[rev-vdW-DF2] clean platinum (111) surface, ordered monolayer of the alkyne C12H5F17 (R-C≡CH → RCC* + ½ H2, R = 1H,1H,2H,2H-perfluorodecyl), molecular coverage 3.75 nm⁻², 1 per periodic cell (remark: not checked against measurements): grafting energy per molecule from the vapour onto the ungrafted surface (favourable when negative) = -1.81 eV, monolayer formation energy per unit area from the uncoated surface and the gas (negative if favourable) = -6.8 eV/nm², work function Φ of the uncoated substrate = 5.97 eV
[r2SCAN+rVV10 with HSE06 band edges] wurtzite CdSe, Au_Cd defect, under the most favourable growth conditions for the dopant, Δμ_Au = 0 eV and Δμ_Cd = -1.27 eV relative to the elemental phases (remark: an unsure finite-size correction; not checked against measurements): formation energy (charge +3, Fermi level at VBM) = 2.14 eV
[LAK on r2SCAN geometries] amorphous Ga2O3, O atom (bonded to 4 Ga; to 3 Ga without the defect; 3.95 Å from the defect) at an O vacancy holding one H (charge +1; as H on metal; the missing O was bonded to 3 Ga; nearest metals Ga at 1.8 Å, Ga at 2.2 Å, Ga at 2.3 Å, Ga at 3.1 Å and Ga at 3.6 Å) (remark: such values missed their lab check; a learned potential made the glass; the sign means little, as η is near 1): nuclear quadrupole coupling constant C_Q of ¹⁷O = -2.18 MHz
[r2SCAN+rVV10] uncovered monoclinic ZrO2 (-111), ligand transfer O* + BF3 → O-BF2* + F*, which hands F to a top Zr atom (originally bonded to 6 O), simulation cell with a 1.33 nm² cross-section parallel to the surface (remark: the saddle covers only a later part of the step): fluorine-zirconium distance in the transition-state geometry, for the bond that forms = 3.78 Å, boron-oxygen distance in the transition-state geometry, for the bond that forms = 1.33 Å, B-F separation at the saddle point (bond broken in the reaction) = 2.30 Å, lower bound on the imaginary frequency of the transition state = 27 cm-1
[DFT (PBEsol)] wurtzite AlN with 4.17% Sr and 4.17% Hf on the cation sublattice, cell relaxed to zero stress, single Al44Sr2Hf2N48 SQS, all units switched together via the layered hexagonal phase (remark: the same calculation in r2SCAN+rVV10 missed its lab check; real films switch at far lower fields): intrinsic coercive field from max. dE/dP along the path, forward switching = 25.1 MV/cm, Ec (intrinsic, max. path slope, backward) = 24.9 MV/cm
[ωB97M-V//ωB97X-D3(BJ)] gaseous MoCl5(thf), name: pentachloro(tetrahydrofuran)molybdenum: ΔE for cation relaxation from the neutral equilibrium structure = -0.18 eV, ΔE_relax (anion, neutral geometry → anion geometry) = -0.32 eV
[rev-vdW-DF2] F diffusion into the Si/Ti-terminated Ti5Si3(0001) surface, F overlayer of areal density 10.4 nm⁻² (5 atoms per cell), most weakly held atom penetrating from its optimal site no more than 2.15 Å beneath the surface to its optimal site 2.15 to 4.3 Å beneath it, remainder left adsorbed (remark: not checked against measurements): effective barrier for the overall process, ZPE not included = 1.42 eV, ZPE-corrected barrier minus uncorrected barrier = 0 eV, attempt frequency ν0 (T = 300 °C) = 3.4e+12 s⁻¹
[RPBE//rev-vdW-DF2] Hf(CpH)(NH2)Cl adsorbed on Hf/N-terminated HfN(100) (remark: the same calculation in rev-vdW-DF2 missed its lab check): formation energy (reference states: Hf(s), CH4(g), HCl(g), NH3(g), H2(g)) = 2.85 eV
[ωB97M-V//ωB97X-D3(BJ)] protonolysis reaction Ta(NH2)Br4(g) + NH3(g) → Ta(NH2)2Br3(g) + HBr(g) (remark: this method missed its lab check on transition metals' reaction enthalpies): H(products) − H(reactants) at 298 K = 34.9 kJ mol⁻¹, ΔGr at 1 bar and 100 °C = 33.4 kJ mol⁻¹, ΔGr at 1 bar and 200 °C = 32.4 kJ mol⁻¹, ΔGr at 1 bar and 300 °C = 31.1 kJ mol⁻¹, ΔGr at 1 bar and 400 °C = 29.6 kJ mol⁻¹
[rev-vdW-DF2] In in place of one Ta atom 3.7 Å below the N-terminated ε-TaN(10-11) surface (remark: this method missed its lab check on pure metals; metastable, as a structure with a displaced host atom lies lower): substitution energy of In for Ta (In referenced to gas-phase InH3 minus 3/2 H2, Ta to solid Ta) = 3.13 eV
[r2SCAN+rVV10//rev-vdW-DF2] the reaction Rh(EtCp)(chd)* → Rh(cyclo[CH2CHCHCHCHCH])(EtCp)* + H* on Rh(100), chd: 1,3-cyclohexadiene (remark: the same calculation in rev-vdW-DF2 missed its lab check; a lower path, on which other bonds change too, may exist): energy barrier for the surface reaction from the adsorbed initial state = 1.08 eV, saddle-point energy with respect to the gaseous reactant = -1.26 eV
[r2SCAN ΔSCF on r2SCAN+rVV10 geometries] SiO2(101) (α-cristobalite, single SiOH: 4.9 nm⁻²), surface O atom (bonded to Si, and to Si of the adsorbate; 0.3 Å below the adsorbate-free surface's top heavy atom) beside the adsorbed product of the step O-SiMe2Cl* + O3 → O-SiMeCl(OOOMe)* (earlier: SiMe2Cl2 binds at O-H and loses Cl as HCl), 0.61 nm⁻² coverage (remark: its lab check passed, but had no case like this; the product may have lower forms): O 1s binding energy (referenced to the vacuum level of the adsorbate-free surface, calibrated to one measured line) = 537.99 eV, O 1s relative binding energy (substrate line set to zero) = 0.02 eV, initial-state contribution to the O 1s core-level shift relative to the substrate peak = 0.11 eV, final-state term of ΔEB(O 1s) relative to the substrate peak = -0.09 eV
[PBEsol on HSE06 geometries] wurtzite AlN [P63mc], Zr on Al's site next to a vacancy of Al, charge 0, spin 1, about Cs symmetry, nucleus: Al with 4 N at 1.87 to 1.89 Å, 1.89 Å from the atom with the most spin, mean of 2 alike: ²⁷Al nuclear quadrupole coupling constant (NQCC) = 3.53 MHz, spin density integrated over the atom's Voronoi cell = 0.004 electrons
[r2SCAN-D4//ωB97X-D3(BJ)] product complex of the gas-phase abstraction Ir(acac)3 + OH → Ir(CH3C(O)CHC(CH2)O)(acac)2 + H2O, doublet; acac: acetylacetonate (remark: not checked against measurements): H − H(separated reactants) at 298 K = -141.5 kJ mol⁻¹
[r2SCAN-D4//ωB97X-D3(BJ)] gas-phase protolysis Ni(dmap)2 + CH3OH → Ni(CH3O)(dmap) + Hdmap, Hdmap: 1-dimethylamino-2-propanol, dmap: 1-dimethylamino-2-propoxide (remark: the same calculation in ωB97M-V missed its lab check on transition metals' reaction enthalpies): H(products) − H(reactants) at 298 K = 92.2 kJ mol⁻¹
[LDA on r2SCAN+rVV10 geometries] a free-standing (-111) film of 6 cation layers cut from monoclinic (P21/c) ZrO2, bare, doped with 1 Zn for Zr and 1 O vacancy per 44 Å² cell, dopants in the outermost cation layer (remark: not checked against measurements): solution energy, taking up wurtzite ZnO and giving off monoclinic ZrO2 = 0.418 eV per Zn, vacuum-level offset of the doped film minus that of the undoped film (dopant-side face relative to the opposite face) = 0.08 eV